Calculated properties

PBEsol+DMFT gives CuGe₂MnPd (I-4m2) a largest lasting moment of a d shell in the paramagnet of 3.753 μB and a largest instantaneous moment of a d shell of 3.856 μB. PBEsol+DMFT predicts that CNNbZr (P2₁/m) has a largest lasting moment of a d shell in the paramagnet of 0.101 μB, a largest instantaneous moment of a d shell of 1.642 μB and a mass enhancement of the quasiparticles of 1.060. PBEsol+DMFT predicts that D022 Pt₃V (I4/mmm) has a largest lasting moment of a d shell in the paramagnet of 0.645 μB, a largest instantaneous moment of a d shell of 1.973 μB and a mass enhancement of the quasiparticles of 1.399. PBEsol+DMFT gives NbSi₆TaW (P2) a largest lasting moment of a d shell in the paramagnet of 0.073 μB, a largest instantaneous moment of a d shell of 1.706 μB and a mass enhancement of the quasiparticles of 1.023. PBEsol+DMFT predicts that Cu3Au-type InNi₃ has a largest lasting moment of a d shell in the paramagnet of 0.201 μB, a largest instantaneous moment of a d shell of 1.000 μB and a mass enhancement of the quasiparticles of 1.914. PBEsol+DMFT predicts that InRuZnZr (F-43m) has a largest lasting moment of a d shell in the paramagnet of 0.205 μB, a largest instantaneous moment of a d shell of 1.483 μB and a mass enhancement of the quasiparticles of 1.117. PBEsol+DMFT gives As₂AuBaNb (I-4m2) a largest lasting moment of a d shell in the paramagnet of 0.432 μB, a largest instantaneous moment of a d shell of 1.815 μB and a mass enhancement of the quasiparticles of 1.226. PBEsol+DMFT predicts that ordered Ta₀.₂₅Nb₀.₇₅N (Cmm2) has a largest lasting moment of a d shell in the paramagnet of 0.045 μB and a largest instantaneous moment of a d shell of 1.569 μB. PBEsol+DMFT predicts that FeNi₂Te₄ (C2/m) (biaxially strained by +1% in the (001) plane) has a largest lasting moment of a d shell in the paramagnet of 0.792 μB, a largest instantaneous moment of a d shell of 1.853 μB and a mass enhancement of the quasiparticles of 1.571. PBEsol+DMFT gives NbPtGa (F-43m) (+1% uniaxial strain along [001]) a largest lasting moment of a d shell in the paramagnet of 0.000 μB and a largest instantaneous moment of a d shell of 1.724 μB. PBEsol+DMFT predicts that FeAu (P4/nmm) has a largest lasting moment of a d shell in the paramagnet of 2.325 μB and a largest instantaneous moment of a d shell of 2.626 μB. PBEsol+DMFT predicts that In₄Sc₃Ti (I4/mmm) has a largest lasting moment of a d shell in the paramagnet of 1.183 μB and a largest instantaneous moment of a d shell of 1.909 μB.